Simulation summary

Compound & Case & Theory & Remark & Result \\
\hline
gas-phase reaction Zr(MeCp)2Me(OMe) → Zr(MeCp)2HMe + HCHO & - & ωB97M(2)//PBE0-D3(BJ) & not checked against measurements; the saddle lies below the separated products & single-step enthalpy barrier at 298 K 231.9 kJ mol⁻¹ \\
the gas-phase addition WOCl4 + NH3 → W(NH2)(OH)Cl4 & - & PW6B95-D3(BJ)//ωB97X-D3(BJ) & not checked against measurements & enthalpy of the singlet transition state relative to the separated reactants at 298 K 119.8 kJ mol⁻¹ \\
gas-phase protolysis Si(CH3)3(N(CH3)2) + HI → SiI(CH3)2(N(CH3)2) + CH4 & - & PW6B95-D3(BJ)//ωB97X-D3(BJ) & the same calculation in ωB97M-V missed its lab check on activation energies & enthalpy of the singlet transition state relative to the separated reactants at 298 K 100.7 kJ mol⁻¹ \\
the gas-phase reaction SiH2Cl2 → SiCl2 + H2 & - & ωB97M-V//PBE0-D3(BJ) & this method missed its lab check on main-group barriers & single-step activation enthalpy at 298 K 306.7 kJ mol⁻¹ \\
the gas-phase reaction Ru(acac)3 → Ru(acac)2(CH3) + CH3C(O)CHCO & acac: acetylacetonate & RPBE//ωB97M-V & the same calculation in ωB97M-V missed its lab check on main-group barriers; a bond opens before this saddle, over an unknown barrier & single-step activation enthalpy at 298 K 207.9 kJ mol⁻¹ \\
gas-phase reaction AlHF2 → AlF + HF & - & ωB97M(2)//PBE0-D3(BJ) & the same calculation in ωB97M-V missed its lab check on main-group barriers & single-step activation enthalpy at 298 K 310.9 kJ mol⁻¹ \\
vapor-phase ligand metathesis of SiBr4 with Zn(C2H5)2 giving SiBr3CH2CH3 and Zn(C2H5)Br & - & ωB97M-V//ωB97X-D3(BJ) & not checked against measurements & enthalpy of the singlet transition state relative to the separated reactants at 298 K 82.2 kJ mol⁻¹ \\
the gas-phase reaction W(OtBu)6 + NH3 → W(NH2)(OtBu)5 + tBuOH & - & ωB97M-V//PBE0-D3(BJ) & not checked against measurements; the barrier from the reactants' complex may be much higher & enthalpy of activation at 298 K (one step, relative to separated reactants) 183.3 kJ mol⁻¹; GTS − ΣG(separated reactants) at 298 K and 1 bar, one step 241 kJ mol⁻¹; GTS − ΣG(separated reactants) at 500 K and 1 bar, one step 279 kJ mol⁻¹; GTS − ΣG(separated reactants) at 700 K and 1 bar, one step 315 kJ mol⁻¹ \\
gas-phase reaction AlH(CH3)Br → Al(CH3) + HBr & - & ωB97M(2)//PBE0-D3(BJ) & the same calculation in ωB97M-V missed its lab check on main-group barriers & single-step activation enthalpy at 298 K 286.2 kJ mol⁻¹ \\
the gas-phase reaction Zn(OMe)2 + H2S → Zn(OMe)(SH) + MeOH & - & PBE0-D3(BJ) & not checked against measurements; the reactants first form a complex; the barrier from the reactants' complex may be much higher & enthalpy of activation at 298 K (one step, relative to separated reactants) -32.0 kJ mol⁻¹; entropy of activation at 298 K and 1 bar (elementary step, from separated reactants) -139 J/(mol K) \\
gas-phase reaction WOCl4 + SiH4 → W(O)HCl3 + SiH3Cl & - & ωB97M(2)//PBE0-D3(BJ) & not checked against measurements & enthalpy of activation at 298 K (one step, relative to separated reactants) 77.8 kJ mol⁻¹ \\
gas-phase reaction Mg(vinyl)2 → MgH(vinyl) + C2H2 & - & CCSD(T)//PBE0-D3(BJ) & not checked against measurements & single-step enthalpy barrier at 298 K 191.6 kJ mol⁻¹ \\
gas-phase reaction Hhfac → CF3CCC(CF3)O + H2O & Hhfac: hexafluoroacetylacetone (enol), hfac: hexafluoroacetylacetonate & CCSD(T)//PBE0-D3(BJ) & the same calculation in ωB97M-V missed its lab check on main-group barriers & single-step activation enthalpy at 298 K 352.4 kJ mol⁻¹ \\
gas-phase reaction HfCp2Cl2 + SiH(OSiH3)3 → Hf(Si(OSiH3)3)CpCl2 + CpH & second reactant: a molecular model of a hydride; surface modeled: silica & PW6B95-D3(BJ)//ωB97X-D3(BJ) & not checked against measurements & enthalpy of the singlet transition state relative to the separated reactants at 298 K 216.4 kJ mol⁻¹ \\
gas-phase reaction Hf(MeCp)2Me(OMe) + NH3 → Hf(MeCp)Me(NH2)(OMe) + MeCpH & - & PBE0-D3(BJ) & not checked against measurements; the barrier from the reactants' complex may be much higher & enthalpy of activation at 298 K (one step, relative to separated reactants) 118.3 kJ mol⁻¹; entropy of activation at 298 K and 1 bar (elementary step, from separated reactants) -145 J/(mol K) \\
gas-phase reaction Rh(iPr-amd)(CO)2 + NH3 → Rh(NH2)(CO)2 + HiPr-amd & iPr-amd: N,N'-diisopropylacetamidinato & CCSD(T)//PBE0-D3(BJ) & not checked against measurements; the saddle lies below the separated products; the barrier from the reactants' complex may be much higher & enthalpy of activation at 298 K (one step, relative to separated reactants) 12.5 kJ mol⁻¹ \\
gas-phase reaction Zr(NiPr2)4 → Zr(NHiPr)(NiPr2)3 + propene & - & PBE0-D3(BJ) & not checked against measurements & single-step enthalpy barrier at 298 K 260.4 kJ mol⁻¹; one-step activation entropy at 298 K and 1 bar -8 J/(mol K) \\
gas-phase abstraction Mo(N(CH3)2)4 + H → Mo(CH3NCH2)(N(CH3)2)3 + H2 & - & PBE0-D3(BJ)//ωB97X-D3(BJ) & the same calculation in ωB97M-V missed its lab check on activation energies; part of the path wasn't followed, so the barrier may be higher & ΔH‡(298 K) relative to separated reactants on the doublet surface -66.7 kJ mol⁻¹ \\
reaction of SiH2Cl2 with (CH3)3CNH2 to form SiH2ClNHC(CH3)3 and HCl in the gas phase & - & CCSD(T)//ωB97X-D3(BJ) & the same calculation in ωB97M-V missed its lab check on activation energies; the saddle lies below the separated products & enthalpy of the singlet transition state relative to the separated reactants at 298 K 17.3 kJ mol⁻¹ \\
gas-phase reaction Al(C2H5)2Cp → AlH(C2H5)Cp + C2H4 & - & optB88-vdW//PBE0-D3(BJ) & the same calculation in ωB97M-V missed its lab check on main-group barriers & single-step activation enthalpy at 298 K 130.1 kJ mol⁻¹ \\
gas-phase reaction GaH2(NEtMe) → GaH + HNEtMe & - & ωB97M-V//PBE0-D3(BJ) & not checked against measurements & single-step enthalpy barrier at 298 K 252.8 kJ mol⁻¹; Gibbs free energy of activation at 298 K and 1 bar (one step) 253 kJ mol⁻¹; Gibbs free energy of activation at 500 K and 1 bar (one step) 253 kJ mol⁻¹; Gibbs free energy of activation at 700 K and 1 bar (one step) 254 kJ mol⁻¹ \\
gas-phase reaction GeH3(tBu) → GeH2 + isobutane & - & CCSD(T)//PBE0-D3(BJ) & the same calculation in ωB97M-V missed its lab check & single-step enthalpy barrier at 298 K 234.0 kJ mol⁻¹ \\
gas-phase ligand exchange Ru(C2H5)Cp(CO)2 + AlH(CH3)2 → RuHCp(CO)2 + Al(C2H5)(CH3)2 & - & PBE0-D3(BJ)//ωB97X-D3(BJ) & not checked against measurements & enthalpy of the singlet transition state relative to the separated reactants at 298 K 101.4 kJ mol⁻¹ \\
reaction of SiF4 with HCl to form SiClF3 and HF in the gas phase & - & PBE0-D3(BJ)//ωB97X-D3(BJ) & the same calculation in ωB97M-V missed its lab check on activation energies & enthalpy of the singlet transition state relative to the separated reactants at 298 K 144.3 kJ mol⁻¹ \\